DFT results

L12 LaTl3, (111) surface, 5.5 Å thick by PW91 -> work function 3.35 eV